optB88-vdW//r2SCAN+rVV10 run on bare cubic TaN(100), distorted, reaction HfCpCl3 → Hf(C5H5)Cl2* + Cl* (HfCpCl3 = trichloro(cyclopentadienyl)hafnium), 1.54 nm² cell (remark: r2SCAN+rVV10 missed its lab check on barriers; a structure isn't fully relaxed; its electronic state is in doubt; the ideal slab's distortion is peculiar to this cell) finished: reaction barrier from the adsorbed state = 0.95 eV, apparent activation energy relative to the separated reactants = -2.37 eV
optB88-vdW//r2SCAN+rVV10 run on disordered RuO₂/Ru(0001) with 3.8 OH nm⁻², a stand-in for ruthenium's native oxide, reaction Ru(tmm)(CO)3 → Ru(tmm)(CO)2* + CO (Ru(tmm)(CO)3 = tricarbonyl(trimethylenemethane)ruthenium) at a full inhibitor layer of acetylacetone (enol) (bound by Hacac + OH* → C5H7O2* + H2O; 2.5 per nm²), less one molecule per cell,, 1.57 nm² cell (remark: not checked against measurements; its electronic state is in doubt; one patch of a glass that a learned potential made; other bonds change too) finished: net reaction energy with reactants and products at infinite separation = 0.17 eV
transition-state theory on rev-vdW-DF2//r2SCAN+rVV10 run on NH₂/H-terminated Si(100)-(2×1) (one of each per dimer, all NH₂ on the same side of the dimer row), reaction N-H* + Hf(MeCp)2Me(OMe) → N-Hf(MeCp)2Me* + MeOH (Hf(MeCp)2Me(OMe) = methoxo(methyl)bis(methylcyclopentadienyl)hafnium), 1.18 nm² cell, gas at 10 Pa (remark: this method missed its lab check on sticking probabilities; a lower path may exist; crowded by its periodic images; with estimated vibrations) finished: log10 of the net turnover frequency in s⁻¹ at 150 °C, neglecting competing reactions = -8.8, log10 of the net turnover frequency in s⁻¹ at 250 °C, neglecting competing reactions = -7.9, log10 of the net turnover frequency in s⁻¹ at 350 °C, neglecting competing reactions = -7.3, log10 of the net turnover frequency in s⁻¹ at 450 °C, neglecting competing reactions = -6.8
transition-state theory on r2SCAN+rVV10 run on amorphous Si₃N₄ with 4.3×10¹⁴ cm⁻² NH₂ and 4.3×10¹⁴ cm⁻² NH, reaction N-H* + Ru(EtCp)2 → N-Ru(EtCp)* + EtCpH (Ru(EtCp)2 = bis(ethylcyclopentadienyl)ruthenium) at a full inhibitor layer of 1,2-ethanedithiol (bound by ethanedithiol + NH2* → C2H5S2* + NH3; 3.4 per nm²), 1.16 nm² cell, gas at 10 Pa (remark: not checked against measurements; an unconfirmed saddle; crowded by its periodic images; its edge-sharing tetrahedra may be unusually reactive; one patch of a glass that a learned potential made; the reference layer relaxed to a lower form; the slab has a lower form; with estimated vibrations) finished: lg(A/s⁻¹) for the forward reaction of the adsorbed reactant, T = 250 °C = 12.9, log10 of the forward rate constant from the adsorbed state (s⁻¹) at 250 °C = -19.2
transition-state theory on HSE06-D3(BJ)//r2SCAN+rVV10 run on amorphous HfO₂ surface bearing 6.7 OH groups per nm², H2O adsorbed on a full inhibitor layer of butyl(dimethylamino)dimethylsilane (bound by SiMe2(nBu)(NMe2) + H* → SiC6H15* + C2H7N; 2.5 per nm²), 1.19 nm² cell (remark: r2SCAN+rVV10 missed its lab check on layers' densities and losses; one patch of a glass that a learned potential made) finished: Arrhenius E_a for molecular desorption at 250 °C = 0.82 eV, log10 of the first-order rate constant for molecular desorption in s⁻¹ at 150 °C = 7.0, log10 of the first-order rate constant for molecular desorption in s⁻¹ at 250 °C = 8.9, log10 of the first-order rate constant for molecular desorption in s⁻¹ at 350 °C = 10.1, log10 of the first-order rate constant for molecular desorption in s⁻¹ at 450 °C = 11.0
transition-state theory on optB88-vdW//r2SCAN+rVV10 run on pristine Cu(111), reaction Hf(NMe2)4 → C8H23HfN4* + H* (by C-H scission; Hf(NMe2)4 = tetrakis(dimethylamido)hafnium) at a full inhibitor layer of butanoic acid (bound by nPrCOOH → C4H7O2* + ½ H2; 6.1 per nm²), less one molecule per cell,, 1.48 nm² cell, gas at 10 Pa (remark: not checked against measurements; a product has no bond to the surface, and might desorb; an unconfirmed saddle; assumes that the H is carried off; the inhibitors move aside, over an unknown barrier; with estimated vibrations) finished: log10 of the net turnover frequency in s⁻¹ at 150 °C, neglecting competing reactions = -24.8, log10 of the net turnover frequency in s⁻¹ at 250 °C, neglecting competing reactions = -21.1, log10 of the net turnover frequency in s⁻¹ at 350 °C, neglecting competing reactions = -18.6
r2SCAN+rVV10 run on bare Ru(0001), reaction RuO4 → RuO4* (between the inhibitors) at a full inhibitor layer of butanoic acid (bound by nPrCOOH → C4H7O2* + ½ H2; 6.3 per nm²), 1.57 nm² cell (remark: not checked against measurements; the inhibitors move aside, over an unknown barrier; the top may be a constrained point on the way into the layer) finished: apparent activation energy relative to the separated reactants = 1.70 eV
transition-state theory on rev-vdW-DF2//r2SCAN+rVV10 run on pristine TiN(100), reaction C6H5S* + H2 → PhSH + H* at a full inhibitor layer of benzenethiol (bound by PhSH → C6H5S* + ½ H2; 2.8 per nm²), 1.78 nm² cell, gas at 10 Pa (remark: r2SCAN+rVV10 missed its lab check on layers' densities and losses; other bonds change too; the loss may only thin the layer) finished: log10 of the net turnover frequency in s⁻¹ at 150 °C, neglecting competing reactions = -16.3, log10 of the net turnover frequency in s⁻¹ at 250 °C, neglecting competing reactions = -11.6, log10 of the net turnover frequency in s⁻¹ at 350 °C, neglecting competing reactions = -8.5, log10 of the net turnover frequency in s⁻¹ at 450 °C, neglecting competing reactions = -6.3
transition-state theory on HSE06-D3(BJ)//r2SCAN+rVV10 run on GaN(0001), with OH on three in four of the top Ga atoms and H2O on the rest, tricarbonyl(trimethylenemethane)ruthenium adsorbed, 1.05 nm² cell, gas at 10 Pa (remark: not checked against measurements; the polar slab has an unscreened field; the slab has a lower form) finished: log₁₀ of the equilibrium fractional surface coverage of the undissociated molecule at 250 °C, reactions excluded = -8.8
r2SCAN+rVV10 run on pristine W(110), reaction C4H12NSi* → CH3* + C3H9NSi* at a full inhibitor layer of bis(dimethylamino)dimethylsilane (bound by SiMe2(NMe2)2 → SiC4H12N* + C2H6N*; 1.3 per nm²), 1.48 nm² cell finished: Si–C separation at the saddle point for the bond that breaks = 2.38 Å, lower bound on the imaginary frequency of the transition state = 228 cm^-1, ZPE contribution to the barrier height = -0.03 eV
transition-state theory on r2SCAN+rVV10 run on pristine Rh(111), reaction [C4H9S]* + MoCl5 → Cl* + [C4H9S]MoCl4 at a full inhibitor layer of butanethiol (bound by BuSH → C4H9S* + ½ H2; 7.0 per nm²), less one molecule per cell,, 0.99 nm² cell, gas at 10 Pa (remark: not checked against measurements; a higher saddle may lie on the way; a lower path may exist; each molecule is taken to wait as the bound ion; from a constrained structure, not a true saddle; r2SCAN+rVV10's magnetism here may be an artefact; the adsorbed precursor is ionized, so this holds only at about one per cell; the reference layer relaxed to a lower form; the true top may be higher; with estimated vibrations) finished: log10 of the net turnover frequency in s⁻¹ at 250 °C, neglecting competing reactions = -22.1, log10 of the net turnover frequency in s⁻¹ at 400 °C, neglecting competing reactions = -17.4, log10 of the net turnover frequency in s⁻¹ at 550 °C, neglecting competing reactions = -14.5
transition-state theory on r2SCAN+rVV10 run on SiO₂ (amorphous, 4.1 surface F per nm²), tetrakis(ethylmethylamido)hafnium adsorbed, 1.45 nm² cell, gas at 10 Pa (remark: not checked against measurements; one patch of a glass that a learned potential made; the slab has a lower form) finished: log₁₀ of the equilibrium fractional surface coverage of the undissociated molecule at 250 °C, reactions excluded = -7.2
transition-state theory on r2SCAN+rVV10 run on clean WC(0001) (W-terminated), reaction MoO2Cl2 → MoO2Cl* + Cl* at a full inhibitor layer of (dimethylamino)trimethylsilane (bound by SiMe3(NMe2) → SiC4H12N* + CH3*; 1.1 per nm²), 0.88 nm² cell, gas at 10 Pa (remark: not checked against measurements; an upper limit; with estimated vibrations) finished: log10 of the net turnover frequency in s⁻¹ at 250 °C, neglecting competing reactions = 4.2, log10 of the net turnover frequency in s⁻¹ at 400 °C, neglecting competing reactions = 4.2, log10 of the net turnover frequency in s⁻¹ at 550 °C, neglecting competing reactions = 4.1
r2SCAN+rVV10 run on amorphous MoO₃ with 4.1 × 10¹⁴ OH/cm² (model of Mo native oxide), reaction C4H12NOSi* + H2 → C4H13NOSi + H* at a full inhibitor layer of bis(dimethylamino)dimethylsilane (bound by SiMe2(NMe2)2 + H* → SiC4H12N* + C2H7N; 2.0 per nm²), 1.46 nm² cell (remark: one patch of a glass that a learned potential made) finished: d_TS(H–O) of the bond formed in the reaction = 1.24 Å, d_TS(H–Mo) of the bond formed in the reaction = 1.86 Å, transition-state distance of the cleaved H-H bond = 1.00 Å, lower bound on the imaginary frequency of the transition state = 1271 cm^-1
r2SCAN+rVV10 run on pristine Mo(110), reaction [C8H18O3P]* + Mo(CO)6 → [C8H18O3P]Mo(CO)5* + CO at a full inhibitor layer of octylphosphonic acid (bound by OctPO3H2 → PC8H18O3* + ½ H2; 5.9 per nm²), less one molecule per cell,, 1.54 nm² cell (remark: not checked against measurements; from a constrained structure, not a true saddle; the reference layer relaxed to a lower form) finished: apparent activation energy relative to the separated reactants = 5.19 eV, reaction barrier from the adsorbed state = 5.78 eV
transition-state theory on HSE06-D3(BJ)//r2SCAN+rVV10 run on native oxide of Co metal (wurtzite CoO(0001) model, 5.7 bridging OH groups per nm²), reaction Ru(acac)2(CO)2 → Ru(acac)(CO)2* + acac* (Ru(acac)2(CO)2 = bis(acetylacetonato)dicarbonylruthenium), 1.40 nm² cell, gas at 10 Pa (remark: r2SCAN+rVV10 missed its lab check on sticking probabilities; a lower path may exist; a lower, reacted state exists; the product can fall back, so it assumes a further step that takes 1 s) finished: log10 of the net turnover frequency in s⁻¹ at 150 °C, neglecting competing reactions = -5.0, log10 of the net turnover frequency in s⁻¹ at 250 °C, neglecting competing reactions = -4.8, log10 of the net turnover frequency in s⁻¹ at 350 °C, neglecting competing reactions = -5.9, log10 of the net turnover frequency in s⁻¹ at 450 °C, neglecting competing reactions = -7.4
r2SCAN+rVV10 run on (0001) facet of wurtzite-type ZnO bearing 5.6 bridging hydroxyl (OH) groups per square nanometer, tetrakis(dimethylamido)hafnium adsorbed on a full inhibitor layer of butanethiol (bound by BuSH + OH* → C4H9S* + H2O; 5.5 per nm²), less one molecule per cell,, 1.44 nm² cell (remark: not checked against measurements; the polar slab has an unscreened field) finished: molecular adsorption energy (negative if bound) = -0.63 eV
transition-state theory on HSE06-D3(BJ)//r2SCAN+rVV10 run on amorphous Al₂O₃ surface bearing 7.2 OH groups per nm², reaction O-[C10H23Si]* + MoO2Cl2 → O-MoOCl2(O[C10H23Si])* at a full inhibitor layer of (dimethylamino)dimethyl(octyl)silane (bound by SiMe2(nOct)(NMe2) + H* → SiC10H23* + C2H7N; 2.7 per nm²), 1.11 nm² cell, gas at 10 Pa (remark: not checked against measurements; an unconfirmed saddle; one patch of a glass that a learned potential made; the product can fall back, so it assumes a further step that takes 1 s; the slab has a lower form; with estimated vibrations) finished: log10 of the net turnover frequency in s⁻¹ at 250 °C, neglecting competing reactions = -8.1, log10 of the net turnover frequency in s⁻¹ at 400 °C, neglecting competing reactions = -7.3, log10 of the net turnover frequency in s⁻¹ at 550 °C, neglecting competing reactions = -8.6
transition-state theory on rev-vdW-DF2//r2SCAN+rVV10 run on Si₀.₅Ge₀.₅(100) carrying OH on the Si and H on the Ge of each dimer, alternately on either side of the row, reaction Ge-H* + Ru(EtCp)2 → Ge-Ru(EtCp)* + EtCpH (Ru(EtCp)2 = bis(ethylcyclopentadienyl)ruthenium) at a full inhibitor layer of (dimethylamino)trimethylsilane (bound by SiMe3(NMe2) + H* → SiC3H9* + C2H7N; 3.3 per nm²), less one molecule per cell,, 1.22 nm² cell, gas at 10 Pa (remark: not checked against measurements; a higher saddle may lie on the way; from a constrained structure, not a true saddle; one random arrangement of the alloy; the separated products may be too high; with estimated vibrations) finished: log10 of the net turnover frequency in s⁻¹ at 150 °C, neglecting competing reactions = -35.0, log10 of the net turnover frequency in s⁻¹ at 250 °C, neglecting competing reactions = -28.5, log10 of the net turnover frequency in s⁻¹ at 350 °C, neglecting competing reactions = -24.0
rev-vdW-DF2//r2SCAN+rVV10 run on pristine Co(0001), reaction HfCp2Me2 → Hf(C5H5)2Me* + Me* (HfCp2Me2 = bis(cyclopentadienyl)dimethylhafnium), 0.84 nm² cell (remark: r2SCAN+rVV10 missed its lab check on barriers; an approximate top, which may be no true saddle; crowded by its periodic images) finished: reaction barrier from the adsorbed state = 0.23 eV, apparent activation energy relative to the separated reactants = -0.79 eV
optB88-vdW//r2SCAN+rVV10 run on amorphous TiO₂ with 4.1 OH per nm² after the reaction O-H* + MoCp2H2 → O-MoH(C₅H₅)₂* + H₂, reaction MoH(C5H5)2* + H2 → MoH2(C5H5)* + CpH, 1.46 nm² cell (remark: not checked against measurements; a lower path may exist; one patch of a glass that a learned potential made; the reference surface relaxed to a lower form; the surface rearranged as it relaxed) finished: apparent activation energy relative to the separated reactants = 1.55 eV
r2SCAN+rVV10 run on pristine Pt(111), H2O adsorbed on a full inhibitor layer of ethanol (bound by EtOH → C2H5O* + ½ H2; 4.2 per nm²), 1.67 nm² cell (remark: this method missed its lab check on layers' densities and losses) finished: molecular adsorption energy (negative if bound) = -0.74 eV
transition-state theory on rev-vdW-DF2//r2SCAN+rVV10 run on bare NiSi(010) surface, indexed in Pnma with b as the shortest axis, MoF6 adsorbed, 1.13 nm² cell (remark: not checked against measurements; a lower, reacted state exists; the adsorbed molecule has a nearly broken bond; the slab has a lower form) finished: Arrhenius E_a for molecular desorption at 250 °C = 2.45 eV, log10 of the first-order rate constant for molecular desorption in s⁻¹ at 150 °C = -13.5, log10 of the first-order rate constant for molecular desorption in s⁻¹ at 250 °C = -7.8, log10 of the first-order rate constant for molecular desorption in s⁻¹ at 350 °C = -4.1, log10 of the first-order rate constant for molecular desorption in s⁻¹ at 450 °C = -1.4
r2SCAN+rVV10 run on Ge(100)-(2×1) with two H per dimer, one on each dimer atom, reaction Ge-H* + HfCl4 → Ge-HfCl3* + HCl, 1.28 nm² cell finished: d_TS(H–Cl) of the bond formed in the reaction = 1.41 Å, d_TS(Hf–Ge) of the bond formed in the reaction = 2.78 Å, Ge–H separation at the saddle point for the bond that breaks = 2.07 Å, lower bound on the imaginary frequency of the transition state = 240 cm^-1
transition-state theory on r2SCAN+rVV10 run on AlN(0001), with NH2 on three in four of the top Al atoms and NH3 on the rest, carrying the product of Mo(cht)(CO)3 → Mo(cht)(CO)2* + CO, reaction Mo(cht)(CO)2* + H2 → Mo(cht)(CO)2(H2) (which leaves the surface), 1.00 nm² cell, gas at 10 Pa (remark: not checked against measurements; a higher saddle may lie on the way; an unconfirmed saddle; the polar slab has an unscreened field) finished: k_B T² d ln k/dT for the reaction from the adsorbed state at 250 °C = 0.66 eV, lg(A/s⁻¹) for the forward reaction of the adsorbed reactant, T = 250 °C = 11.5, log10 of the forward rate constant from the adsorbed state (s⁻¹) at 250 °C = 5.1, log10 of the reactive sticking coefficient at 250 °C = -7.3